compound, space group, functional, computed least direct gap [eV], computed band gap with spin-orbit coupling [eV], computed least direct gap with spin-orbit coupling [eV]
Ag3TaS4, Pmn21, HSE06 hybrid DFT, 2.63, 2.38, 2.59